| compound | system | theory | remark | result |
|---|---|---|---|---|
| O-site N dopant in low-density a-InGaZnO4 (5.53 g/cc) | in place of an O atom that had two Ga neighbors at 1.81 and 1.90 Å and one In neighbor at 2.14 Å | hybrid DFT (HSE06) | a learned potential made the glass; not checked against measurements, and a related check on crystals missed; a single hole may be bound too weakly; one site in one model | (0/+1) level's depth below the conduction band minimum 1.34 eV; (-1/0) level's depth below the conduction band minimum 0.57 eV; (0/+1) level relative to the valence band maximum 1.19 eV; (-1/0) level relative to the valence band maximum 1.96 eV |
| molecule of O2 occupying an interstice in an amorphous oxide of In and Ga in the atomic ratio 2:1 | site bordering a void, geometry at charge 0: spin-triplet O2, both O atoms without metal bonds | DD-PBE0 | a learned potential made the glass; not checked against measurements, and a related check on crystals missed; one site in one model | (-1/0) level's depth below the conduction band minimum 0.42 eV |
| N on O's site in amorphous In-Ga-Zn oxide (In:Ga:Zn = 2:2:1) | at an O site originally bonded to Ga at 1.85 Å, Ga at 1.86 Å, In at 2.25 Å | DFT (r2SCAN) | a learned potential made the glass; not checked against measurements, and a related check on crystals missed; a single hole may be bound too weakly; one site in one model | (0/+1) level's depth below the conduction band minimum 1.16 eV; (-1/0) level's depth below the conduction band minimum 0.19 eV; (0/+1) level relative to the valence band maximum 0.13 eV; (-1/0) level relative to the valence band maximum 1.11 eV |
| one F atom replacing one O atom in amorphous In-Ga oxide (In:Ga atomic ratio 3:1) | on O site, pre-defect bond distances to Ga/In/In = 1.82/2.23/2.24 Å | HISS | a learned potential made the glass; not checked against measurements; one site in one model | (-1/+1) level's depth below the conduction band minimum -1.18 eV |
| self-trapped holes (a peroxide at charge +2) in amorphous In-Ga-Zn oxide (In:Ga:Zn = 4:2:3) | on atoms within a few Å of an O site at the top of the valence band, originally bonded to In at 2.10 Å, In at 2.11 Å, In at 2.17 Å, Zn at 2.34 Å | DD-PBE0 | a learned potential made the glass; not checked against measurements, and a related check on crystals missed; one site in one model | (0/+2) level's depth below the conduction band minimum 1.90 eV; (0/+2) level relative to the valence band maximum 1.32 eV |
| CH3-for-N substitution in a suspended h-BN monolayer | - | hybrid DFT (HSE06) | the same atoms are lower as another defect; the conduction band edge is a weakly bound state; such values missed their lab check | (0/+2) level's depth below the conduction band minimum 6.42 eV; (-2/0) level's depth below the conduction band minimum -0.19 eV |
| interstitial O in amorphous In-Ga-Zn oxide (In:Ga:Zn = 1:2:1) | at a site where it rests at charge 0 as a peroxide ion, with O bonded to In at 2.14 Å, In at 2.20 Å, and O bonded to Zn at 2.01 Å, Zn at 2.21 Å, In at 2.25 Å | hybrid DFT (HSE06) | a learned potential made the glass; not checked against measurements, and a related check on crystals missed; a single hole may be bound too weakly; one site in one model | (-1/0) level's depth below the conduction band minimum 0.22 eV; (-2/-1) level's depth below the conduction band minimum 1.43 eV; (-1/0) level relative to the valence band maximum 2.55 eV; (-2/-1) level relative to the valence band maximum 1.34 eV |
| fluorine incorporated in place of oxygen in an amorphous oxide of In, Ga and Zn in the atomic ratio 1:1:2 | in place of an O atom that had two Ga neighbors at 1.79 and 1.85 Å and one Zn neighbor at 1.94 Å | DFT (r2SCAN) | a learned potential made the glass; not checked against measurements; one site in one model; in a larger cell the conduction band may take its electrons | (-1/+1) level's depth below the conduction band minimum -0.92 eV |
| nitrogen incorporated in place of oxygen in an amorphous oxide of In, Ga and Zn in the atomic ratio 5:1:6 | mean across sites | DFT (r2SCAN) | a learned potential made the glass; not checked against measurements, and a related check on crystals missed; a single hole may be bound too weakly | (0/+1) level's depth below the conduction band minimum 0.44 eV; (-1/0) level's depth below the conduction band minimum 0.19 eV; (0/+1) level relative to the valence band maximum 0.62 eV; (-1/0) level relative to the valence band maximum 0.87 eV |
| amorphous indium zinc oxide (In:Zn = 2:1 in atomic ratio) with interstitial oxygen | at a site where it rests at charge 0 as a peroxide ion, with O bonded to In at 2.21 Å, In at 2.27 Å, In at 2.27 Å, and O bonded to In at 2.09 Å, In at 2.36 Å, In at 2.64 Å | hybrid DFT (HSE06) | a learned potential made the glass; not checked against measurements, and a related check on crystals missed; the RPA puts such levels lower in energy; one site in one model | (-2/0) level's depth below the conduction band minimum 0.73 eV |
| nitrogen incorporated in place of oxygen in an amorphous oxide of In, Ga and Zn in the atomic ratio 5:1:3 | O site originally coordinated by Ga (1.88 Å) and three In (2.16, 2.18 and 2.23 Å) | hybrid DFT (HSE06) | a learned potential made the glass; not checked against measurements, and a related check on crystals missed; the RPA puts such levels lower in energy; one site in one model | (-1/+1) level's depth below the conduction band minimum 0.44 eV |
| amorphous indium gallium oxide (In:Ga = 1:1 in atomic ratio) with interstitial oxygen | at a site where it rests at charge 0 as a peroxide ion, with O bonded to Ga at 1.93 Å, and O bonded to Ga at 1.87 Å, Ga at 1.91 Å | DD-PBE0 | a learned potential made the glass; not checked against measurements, and a related check on crystals missed; one site in one model | (-2/0) level's depth below the conduction band minimum 1.37 eV; (-2/0) level relative to the valence band maximum 2.20 eV |
| one N atom replacing one O atom in amorphous In-Ga oxide (In:Ga atomic ratio 1:2) | O site, original bond lengths Ga–O 1.85 Å, In–O 2.12 Å, In–O 2.19 Å, Ga–O 2.21 Å | DD-PBE0 | a learned potential made the glass; not checked against measurements, and a related check on crystals missed; one site in one model | (-1/+1) level's depth below the conduction band minimum 1.89 eV; (-1/+1) level relative to the valence band maximum 2.03 eV |
| interstitial O2 in amorphous InGaZnO_x (In:Ga:Zn = 4:1:1) | site bordering a void, geometry at charge 0: spin-triplet O2, one O without metal bonds, the other with d(O–In) = 2.48 Å | DD-PBE0 | a learned potential made the glass; not checked against measurements, and a related check on crystals missed; one site in one model; includes a lasting rearrangement of the glass | (-2/0) level's depth below the conduction band minimum 0.76 eV; (-1/0) level's depth below the conduction band minimum 0.94 eV; (-2/-1) level's depth below the conduction band minimum 0.58 eV |
| peroxo defect of charge +2 arising from hole self-trapping in noncrystalline Ga-Zn oxide (Ga:Zn molar ratio 1:2) | in a few-Å radius around an O site at the VB edge, original nearest neighbors Zn 1.86 Å, Zn 1.87 Å, Zn 1.87 Å | hybrid DFT (HSE06) | a learned potential made the glass; not checked against measurements, and a related check on crystals missed; one site in one model | (0/+2) level's depth below the conduction band minimum 2.45 eV; (0/+2) level relative to the valence band maximum 0.10 eV |
| interstitial H in amorphous Ga-Zn oxide (Ga:Zn = 1:5) | mean over samples | DD-PBE0 | a learned potential made the glass; not checked against measurements; some of its traps are shallow in r2SCAN, and may ionise in a larger cell | E_CBM − ε(+1/-1), each charge state in its own ground-state site -0.02 eV |
| amorphous indium zinc oxide (In:Zn = 5:1 in atomic ratio) with interstitial oxygen | site whose q = 0 optimized structure is a peroxide, cation distances 2.26 and 2.33 Å (both In) for one O, 2.06 Å (Zn), 2.29 Å (In) and 2.36 Å (In) for the other | HISS | a learned potential made the glass; not checked against measurements, and a related check on crystals missed; a single hole may be bound too weakly; one site in one model | (-1/0) level's depth below the conduction band minimum 0.42 eV; (-2/-1) level's depth below the conduction band minimum 1.31 eV; (-1/0) level relative to the valence band maximum 2.22 eV; (-2/-1) level relative to the valence band maximum 1.33 eV |
| O interstitial in 2:1:1 (In:Ga:Zn) amorphous In-Ga-Zn oxide | at a site where it rests at charge 0 as a peroxide ion, with O bonded to In at 2.18 Å, Ga at 2.19 Å, In at 2.24 Å, and O bonded to In at 2.11 Å | DFT (r2SCAN) | a learned potential made the glass; not checked against measurements, and a related check on crystals missed; the RPA puts such levels lower in energy; one site in one model | (-2/0) level's depth below the conduction band minimum 0.66 eV |
| interstitial H in amorphous In2O3 | 180-atom sample no. 6 | HSE06 (relaxed in HSE06) | a learned potential made the glass; not checked against measurements; the RPA puts such levels lower in energy | E_CBM − ε(+1/-1) for the lowest-energy site at each q (hydride only at q = -1) -1.26 eV; E_CBM − ε(+1/-1), each charge state in its own ground-state site -1.08 eV |
| one Cl atom replacing one O atom in amorphous Ga-Zn oxide (Ga:Zn atomic ratio 5:1) | 4-fold O site, pre-defect distances 1.90/1.92 Å to Ga and 2.01/2.12 Å to Zn | hybrid DFT (HSE06) | a learned potential made the glass; not checked against measurements; one site in one model | (-1/+1) level's depth below the conduction band minimum -0.15 eV |
| nitrogen incorporated in place of oxygen in an amorphous oxide of In, Ga and Zn in the atomic ratio 3:2:1 | 4-fold O site, pre-defect distances 1.98/2.11 Å to Ga and 2.12/2.19 Å to In | DFT (r2SCAN) | a learned potential made the glass; not checked against measurements, and a related check on crystals missed; a single hole may be bound too weakly; one site in one model | (0/+1) level's depth below the conduction band minimum 1.06 eV; (-1/0) level's depth below the conduction band minimum 0.68 eV; (0/+1) level relative to the valence band maximum 0.26 eV; (-1/0) level relative to the valence band maximum 0.64 eV |
| nitrogen incorporated in place of oxygen in an amorphous oxide of In, Ga and Zn in the atomic ratio 1:3:2 | on O site, pre-defect bond distances to Ga/In/In = 1.85/2.09/2.09 Å | DD-PBE0 | a learned potential made the glass; not checked against measurements, and a related check on crystals missed; a single hole may be bound too weakly; one site in one model | (0/+1) level's depth below the conduction band minimum 1.13 eV; (-1/0) level's depth below the conduction band minimum 1.19 eV; (0/+1) level relative to the valence band maximum 2.95 eV; (-1/0) level relative to the valence band maximum 2.89 eV |
| one N atom replacing one O atom in amorphous In-Ga oxide (In:Ga atomic ratio 1:5) | O site originally coordinated by three Ga atoms at 1.80, 1.85 and 1.95 Å | HSE06 (relaxed in HSE06) | a learned potential made the glass; not checked against measurements, and a related check on crystals missed; the RPA puts such levels lower in energy; one site in one model | (-1/+1) level's depth below the conduction band minimum 1.42 eV |
| interstitial O2 in amorphous InGaZnO_x (In:Ga:Zn = 3:1:2) | site bordering a void, geometry at charge 0: spin-triplet O2, both O atoms without metal bonds | DFT (r2SCAN) | a learned potential made the glass; not checked against measurements, and a related check on crystals missed; one site in one model; includes a lasting rearrangement of the glass; in a larger cell the conduction band may take its electrons | (-2/-1) level's depth below the conduction band minimum 0.02 eV |